Task: estimate the B3LYP-D4/C-PCM result for the first intermediate in the aqueous cleavage of the Sn-O bond of Sn(CH3)(OH)2-OSn(OH)2CH3 (a cluster model of a tin-oxo resist) by two HF (3 further explicit waters, etchant at 1 mol/L, its parts already together, a path on which the metal first binds the new group; at this point: with the bond whole and a new group other than water on the metal).
Answer: angle between the newly bound group and the leaving group at the reaction center 78 degrees